A (10-10) film of HfNbCSn (about 8 Å thick, with Al for the outermost Sn) was studied in DFT (LDA), where its work function Φ equals 4.0 eV.
Within DFT (r2SCAN), the (001) SrPdP surface in #198 (12.7 Å thick film) is found to have a work function Φ of 3.6 eV.